Simulation summary

## Sc3N2 (#166)
r²SCAN results
number of electrons per f.u. not assigned to any atom: 0.25

## La4Y5 (#139)
r²SCAN results
number of electrons per f.u. not assigned to any atom: 0.17